Calculations on an O vacancy with added 2 H near the interface of HfO2/SiO2 on Si(001) (0.1 Å inside the amorphous SiO2 layer from interface 1, the top (001) Si face) with r2SCAN (remark: one site in one model; not checked against measurements) yield a binding energy (positive if bound) relative to 2 separate atoms of interstitial H 6.5 Å into the Si (Fermi level at the VBM of Si) of 2.17 eV, a binding energy (positive if bound) relative to 2 separate atoms of interstitial H 6.5 Å into the Si (Fermi level at mid-gap of Si) of 2.93 eV and a binding energy (positive if bound) relative to 2 separate atoms of interstitial H 6.5 Å into the Si (Fermi level at the CBM of Si) of 2.91 eV.